Simulation summary

* amorphous InGaZnO_x (In/Ga/Zn molar ratio 1/3/6), Zn atom (neighbours O at 1.85, 1.89 and 1.95 Å; nearest metal Zn at 2.57 Å; 2.62 Å from the defect) at an O vacancy (charge +2; the missing O was bonded to 1 Ga and 3 Zn; nearest metals Zn at 2.1 Å, Ga at 2.3 Å, Zn at 2.5 Å, Zn at 2.6 Å and Zn at 3.1 Å): HSE06 ΔSCF on r2SCAN geometries (remark: not checked against measurements; a learned potential made the glass; includes a lasting rearrangement of the glass; without the cell's charged background, about 0.2 eV higher per unit of positive charge) ΔBE(Zn 2p) relative to the Zn mean in the defect-free film 0.63 eV
* two-atom system of uncharged Al and V in free space, lowest-energy electronic solution found, vs. two non-interacting atoms: scalar-relativistic PBE0 (remark: not checked against measurements) interaction energy ΔE$_{int}$ at 0.45 Å 877.6 eV, interaction energy ΔE$_{int}$ at 0.5 Å 646.9 eV, interaction energy ΔE$_{int}$ at 0.6 Å 380.9 eV, interaction energy ΔE$_{int}$ at 0.7 Å 244.5 eV, interaction energy ΔE$_{int}$ at 0.8 Å 163.1 eV, interaction energy ΔE$_{int}$ at 0.9 Å 106.0 eV
* a single Cl adatom on Mo(110): transition-state theory on PBEsol with r2SCAN+rVV10's prefactor (remark: the same calculation in r2SCAN+rVV10 missed its lab check on barriers) hopping rate per path in the easiest direction at 25 °C 5.2e+08 s⁻¹, hopping rate per path in the easiest direction at 100 °C 3.1e+09 s⁻¹, hopping rate per path in the easiest direction at 250 °C 2.4e+10 s⁻¹, hopping rate per path in the easiest direction at 400 °C 7.4e+10 s⁻¹
* Pb interstitial in a-SiO$_2$, q = +2, midgap Fermi level, mean over the most stable site in each supercell: DD-PBE0 on r2SCAN geometries (remark: not checked against measurements; a learned potential made the glass) solution energy relative to a free Pb atom -1.39 eV